| formula | system | theory | remark | reaction energy per additional molecule as coverage goes from 2.98 to 3.98 nm⁻² (negative if favourable) [eV] | reaction energy per additional molecule as coverage goes from 3.98 to 4.47 nm⁻² (negative if favourable) [eV] |
|---|---|---|---|---|---|
| wurtzite ZnO, clean (10-10) surface | ordered monolayer of the carboxylic acid C12H25NO2 (R-COOH → RCOO* + H*, R = 11-aminoundecyl, H* on a surface anion) | optB88-vdW on rev-vdW-DF2 geometries | not checked against measurements; a small difference, which magnifies errors | -2.8 | -2.9 |